{"formula": "the reaction Al(N(CH3)2)(Cp)* → Al(N(CH3)2)* + (Cp)* on Al-terminated γ-TiAl(110)", "xc": "r²SCAN+rVV10//rev-vdW-DF2", "remark": "the same calculation in rev-vdW-DF2 missed its lab check; the slab's lower magnetic state isn't used", "forward activation barrier from the adsorbed reactant [eV]": 0.93}